Computed values

formula	space group	system	theory	remark	work function Φ [eV]
Ir4Pt5	I4/mmm	(110) surface, 11.7 Å film	r2SCAN+SOC	-	5.6
intermetallic ErZn₂(110) surface	Imma	t_film = 3.7 Å	PBEsol	-	3.2
Sr4Ag	Fdd2	(010) surface, 11.3 Å film	MS-PBEl	-	2.4
SrLa₂P (strontium lanthanum phosphide)	R3m	(112̄0) surface plane, t_film = 4.1 Å	HSE06	-	2.4
intermetallic MgLa₂Co₂(010) surface	Immm	t_film = 8.6 Å	AM05	-	2.6
intermetallic TiMo₆(001) surface	Fmmm	t_film = 15.4 Å	N12	-	4.2
BaNi2Ga2	I4/mmm	(100) surface, 10.4 Å film	HSEsol	-	3.2
PtNi2Cu5	I4/mmm	(100) surface, 3.6 Å film	r2SCAN	doubtful	4.9